First-principles data

CoNiGa2 (space group P4/mmm) was studied in SevenNet-0 (machine-learned potential), where its formation energy equals -0.34 eV/atom.
Within rMS-RPBEl, Rh7Al (space group Fm-3m) is found to have a formation energy of -0.29 eV/atom.
MnSe2 (space group P63/mmc) was studied in DFT (PBEsol) (remark: not the ground state; doubtful: it includes the strain energy of another functional's geometry), where its formation energy equals -0.36 eV/atom. In experiments on MnSe2 (Pa-3), the formation enthalpy is -180.5 kJ/mol, or -0.62359 eV/atom (298 K).
MoGe (space group P213) was studied in r2SCAN-L, where its formation energy equals -0.04 eV/atom.